DFT results

| Compound | Space group | Case | Functional | Remark | Result |
|---|---|---|---|---|---|
| Mg3Ga13 | Amm2 | Al incorporated on the Ga sublattice (site 3 of 7), substituted fraction x = 1/26 | SOGGA11 | - | N(E) within ~0.4 eV of EF 0.364 states/eV per atom |
| VWGeSi3 | Amm2 | neutral Ge on the Si site (next to 3 Ge, 2 Si, 2 V and 3 W), 36-atom supercell, referenced to the pure elements | r2SCAN | - | formation energy 0.6 eV |
| In3Al2AsSb4 | C2 | neutral vacancy on the Sb sublattice (next to 2 Al and 2 In), supercell size: 30 atoms | r2SCAN | - | mean radial shift ⟨Δr⟩ of the defect's first neighbours (negative if inward) -0.253 Å; largest host-atom relaxation distance 0.828 Å |
| CaNiCN | P4/nmm | (100) face, film thickness 10.3 Å | TM | - | N(E) within ~0.2 eV of EF 0.435 states/eV per atom |
| In5S8 | I-4m2 | - | LDA | - | N(E) within ~0.4 eV of EF 0.685 states/eV per atom |
| AgPbSeF | P4/nmm | - | MS1 | doubtful: it includes the strain energy of another functional's geometry | heat of formation -1.0 eV per atom |
| PdNiGe | P4/nmm | Ga substituting for Ni, 12.5% Ga | PBEsol | - | N(E) within ~0.4 eV of EF 0.417 states/eV per atom |
| SnSi4C | Imm2 | neutral Si on the C site, supercell size: 30 atoms | r2SCAN | - | mean radial shift ⟨Δr⟩ of the defect's first neighbours (negative if inward) 0.325 Å; largest host-atom relaxation distance 0.378 Å |
| NbBr2I2 | Immm | S substituting for I (site 1 of 2), 1 in 16 | HISS | - | computed maximum gap around the Fermi energy 1.790 eV; computed electronic gap between occupied and empty levels 1.790 eV; total magnetic moment per cell 1 μB; largest local spin magnetic moment μ_spin 0.358 μB |
| W2Mo5 | I4/mmm | neutral W on the Mo site (next to 8 W), supercell size: 35 atoms | r2SCAN | - | mean radial shift ⟨Δr⟩ of the defect's first neighbours (negative if inward) 0.002 Å; largest host-atom relaxation distance 0.002 Å |
| Sc2CuS | - | slab model of the (110) surface, ~10 Å thick, indexed on the ordered crystal's axes, outermost Sc replaced by Al | PBEsol | - | N(E) within ~0.2 eV of EF 0.625 states/eV per atom |
| Ag5F6 | C2/m | (010) face, film thickness 9.7 Å | PBEsol | - | N(E) within ~0.2 eV of EF 0.549 states/eV per atom |
| Mg2Ge2PAs3 | C2 | - | mTASK | doubtful | electron effective mass 0.48 m_e |
| HfTiNbMn3 | I4/mmm | - | r2SCAN | doubtful | crystal density 9.066 g/cm^3; nearest-neighbor distance averaged over all atoms 2.652 Å; unit-cell parameter a 4.354 Å; unit cell dimension c 18.71 Å; avg. distance from Ti to its 14 NNs 2.871 Å; avg. distance from Hf to its 14 NNs 2.874 Å |
| HfTiVSi2Ge | Pmmn | - | r2SCAN | - | atomic volume 15 Å³ per atom |
| Cd2Zn2SSe3 | P3m1 | As incorporated on the Se sublattice (next to 4 Zn), substituted fraction x = 1/12 | HSE06 | doubtful: a missing or small moment may come from starting with too little spin, or none | total magnetic moment per cell 0.000 μB; largest local spin magnetic moment μ_spin 0.000 μB |